Computed values

Calculations on orthorhombic Ba-Pt-Au compound Ba2PtAu2 [Cmce, no. 64] with r2SCAN yield an incompressibility of 60 GPa.
Calculations on the (213) surface of scheelite-type LuVO4 [I41/a] with r2SCAN yield a surface energy of 1.10 J m⁻².